Simulation summary

- CuPt-ordered InGaP2 in R3m, +2% biaxial strain in the (10-10) plane: DFT (LDA) calculated min. direct gap 0.265 eV; vs measured: unstrained InGaP2 (R3m): band gap = 1.8 eV (spontaneously ordered sample, approximate value)
- Br₆K₃Lu in #146: DFT-PBEsol εs 6.0
- IrMgTiTl in #216: DFT (LDA) mean atomic volume 16.3 Å³/atom
- ZrCo2Sn in I4/mmm: DFT-r2SCAN lattice parameter a 4.427 Å, c 6.263 Å, density 8.870 g/cm^3, mean nearest-neighbour (NN) spacing 2.711 Å, average distance between Zr and its 8 nearest neighbours 2.711 Å; vs measured: ZrCo2Sn (AlCu2Mn type, Fm-3m): density = 8.99 g/cm³ (X-ray density)
- InGa3N4 in R3m: DFT-HSE06 lattice parameter a 3.262 Å, c 32.19 Å, density 6.382 g/cm^3, mean nearest-neighbour (NN) spacing 1.960 Å, minimum first-shell distance around In 2.077 Å, d_max from In to its first coordination shell 2.162 Å
- silver aluminium telluride in #166, in the unit cell of InAlTe₂: HSE12s calculated Eg 0.00 eV; vs measured: unstrained AgAlTe2 (I-42d): band gap = 2.27 eV
- BeCd₃STe₃ in #160: DFT-r2SCAN mh* (harmonic average over directions) 0.278 m₀
- BeO in Fm-3m: RPA@r²SCAN energy difference ΔE with respect to the zincblende phase 490.3 meV/atom
- Cl₅CsGaK in #44: DFT-r2SCAN enthalpy of formation -1.83 eV per atom
- β-gallia in #12, -1% isotropic strain within the (001) plane: r²SCAN+D3(BJ)-ATM mean electronic dielectric constant ε∞ 3.761, mean long-wavelength refractive index 1.939; vs measured: unstrained Ga2O3 (C2/m): refractive index = 1.92 (at 589 nm); unstrained Ga2O3 (β, C2/m): electronic permittivity = 3.57
- zinc silicon diarsenide in #160, at p = 4.5 GPa: DFT-PBEsol lowest optical phonon frequency at Γ (imaginary shown as negative) 55.06 cm-1
- AlC₂F₄Lu₃ in #8: DFT-r2SCAN (remark: doubtful) mh* (harmonic average over directions) 0.999 m₀
- CoITe in #59: DFT-HSE06 density of electronic states g(E) within roughly 0.2 eV on either side of the Fermi level 0.207 states/eV per atom
- AlCuIr₂ in #225: WC density of electronic states g(E) within roughly 0.2 eV on either side of the Fermi level 0.961 states/eV per atom, mean Fermi speed 3.809 10⁵ m/s
- C₄HfTa₃ in #221: WC (remark: doubtful: it includes the strain energy of another functional's geometry) enthalpy of formation -0.84 eV per atom
- MnSnTaS6 in P3m1: DFT-HSE06 magnetic moment per atom 0.34 μB/atom
- Al₆As₅P in #21: GFN1-xTB (tight binding) mean atomic volume 21.6 Å³/atom
- Br₂FrK₂ORb in #107, in the unit cell of FrRbK₂OI₂: DFT-r2SCAN lowest optical phonon frequency at Γ (imaginary shown as negative) 32.69 cm-1, mean electronic dielectric constant ε∞ 2.566, mean long-wavelength refractive index 1.602
- RuIr3 in I4/mmm: WC density of electronic states g(E) within roughly 0.2 eV on either side of the Fermi level 0.936 states/eV per atom, mean Fermi speed 6.521 10⁵ m/s
- InGa2As2P in Cm: DFT-HSE06 calculated Eg 0.76 eV
- VPt in P4/mmm, +2% uniaxial strain along [001], other dimensions held: PBEsol+D3(BJ)-ATM calculated Eg 0.00 eV
- CdCu₂GeSe₃Te in #8: DFT-PBEsol lowest optical phonon frequency at Γ (imaginary shown as negative) 43.34 cm-1
- CrNbO₆Sr₂ in #12: DFT-HSE06 (remark: not the ground state) highest spin moment of any atom 2.555 μB
- potassium fluoride in #225, +0.8% isotropic strain within the (111) plane: SCAN energy difference ΔE with respect to the unstrained lattice 0.234 meV/atom, mean biaxial stress (tension positive) 0.407 GPa
- CdAu2Sn in Fm-3m: HISS+SOC density of electronic states g(E) within roughly 0.2 eV on either side of the Fermi level 0.392 states/eV per atom, mean Fermi speed 11.47 10⁵ m/s
- TiSnO4 in I-4m2: HSE06+BSE Eb (lowest direct exciton) 0.772 eV, lowest bright exciton energy 3.522 eV, BSE refractive index at 589 nm 2.287
- AuPdTi in #107: DFT-r2SCAN mean atomic volume 16.1 Å³/atom
- HfRh2Zn in Fm-3m: PET-OMat-S (machine-learned potential) enthalpy of formation -0.84 eV per atom
- BaZrO3 in R-3: DFT-r2SCAN εs 15.1; vs measured: BaZrO3 (Pm-3m): static permittivity = 43 (ceramic, at 1 MHz)
- AsCuLa in #194: DFT-r2SCAN (remark: without LO-TO splitting) top zone-centre optical mode 234 cm-1
- HgN₂ in #12: DFT-r2SCAN (remark: doubtful: two programs disagree under PBEsol) mean atomic volume 26.2 Å³/atom
- 3R-molybdenum(IV) selenide, (0001) biaxial strain, ε∥ = +2.4%, ε⊥ = 0: rev-vdW-DF2 energy difference ΔE with respect to the unstrained lattice 14.79 meV/atom, mean biaxial stress (tension positive) 4.774 GPa